DFT results

We ran vdW-DF-cx on the Ir-Cu compound Ir4Cu in I4/m, No. 87 and found that its average DOS within approximately ±0.4 eV of the Fermi level is 0.942 states/eV per atom.
When a (110) slab of Hf-Pd-Ni compound HfPdNi in I4mm, No. 107 (9.3 Å thick film) is calculated with mBEEF, the average DOS within approximately ±0.2 eV of the Fermi level is 0.616 states/eV per atom.
When a neutral Te vacancy in Sb2Sc3Te in P63/mmc, No. 194 (48-atom cell, chemical potentials of the pure elements) is calculated with PBEsol, the ΔEf is 4.1 eV.
When an Al dopant on a Sn site in Au-Ag-In-Sn compound Au7AgIn2Sn2 in C2/m, No. 12 (substituted fraction x = 1/4) is calculated with r2SCAN+SOC (remark: doubtful: it includes the strain energy of another functional's geometry), the substitution energy E_sub is 0.1 eV.
When barium bismuth oxide (Ba5Bi2O2) in C2/m, No. 12 is calculated with r2SCAN+D3(BJ)-ATM, the electron effective mass m* is 0.77 m0.
When Na4LiI5 in Immm is calculated with r2SCAN, the ΔEf is -1.6 eV per atom.
We ran PBEsol on the (11-20) surface of InAlSe2 in R3m (3.7 Å film) and found that its valence band maximum below the vacuum level is 5.6 eV.
When GeSi7 in P1, No. 1 is calculated with r2SCAN, the theoretical maximum gap around the Fermi energy is 0.747 eV and the theoretical energy separation between the highest filled and lowest empty states is 0.747 eV.
When a neutral Se vacancy (site 2 of 3) in Cd5ZnSe3Te3 in P3m1 (36-atom cell, from the pure elements) is calculated with PET-OMat-S (machine-learned potential), the ΔEf is 3.1 eV.
When iron silicide (Fe11Si) in Cmmm, No. 65 is calculated with PBEsol, the average DOS within approximately ±0.4 eV of the Fermi level is 0.908 states/eV per atom, the spin polarization around the Fermi energy is 20.91 %, the Hill shear modulus is 109.3 GPa, the Young's modulus (Voigt–Reuss–Hill average) is 280.9 GPa, the highest spin magnetic moment among all atomic sites is 2.368 μB and the Hill-averaged Poisson ratio is 0.285.
When a Ta dopant on a W site in scandium tungsten fluoride (ScWF6) in Fm-3m, No. 225 (substituted fraction x = 1/4) is calculated with LDA (remark: doubtful: it includes the strain energy of another functional's geometry), the substitution energy E_sub is -3.1 eV.
We ran HSE06 on a (11-20) slab of lithium strontium phosphide (LiSrP) in P-6m2, No. 187 (10.6 Å thick film) and found that its theoretical minimum direct band gap is 0.983 eV.